DFT-HSE06 run on Rh₅Sn intermetallic (No. 65) finished: electronic density of states near the Fermi level (within about 0.2 eV) = 0.752 states/eV per atom
r²SCAN+D3(BJ) run on Mg₂PdGa₃ intermetallic (No. 194), (10-10) face, t_film = 9.0 Å finished: electronic density of states near the Fermi level (within about 0.2 eV) = 0.345 states/eV per atom
optPBE-vdW run on Co₇Ga₃ intermetallic (No. 12) finished: electronic density of states near the Fermi level (within about 0.2 eV) = 0.998 states/eV per atom, spin polarisation of the electronic states near the Fermi level = -48.68 %, max. atomic spin moment ms = 1.586 μB
vdW-DF2 run on TaNbW6 (Imm2), (100) surface, 7.9 Å film finished: electronic density of states near the Fermi level (within about 0.2 eV) = 0.938 states/eV per atom